{"formula": "Cu", "sg": "Fm-3m", "case": "solute Co on the (111) surface, unreconstructed, with the B step (close-packed, with a triangular microfacet), on the vicinal (332) surface with terraces 11.7 Å wide, one Co per 7.6 Å of step, with Co in place of a step-edge Cu atom", "xc": "RPBE on rescaled PBEsol geometries", "magnetic moment of Co [μB]": 1.8}